First-principles data

LAK predicts that La3AlC (space group Pm-3m) (remark: doubtful: it includes the strain energy of another functional's geometry) has a heat of formation of -0.3 eV per atom.
PBE gives a sheet of SnPtS2Se2 a VBM depth below vacuum of 5.5 eV.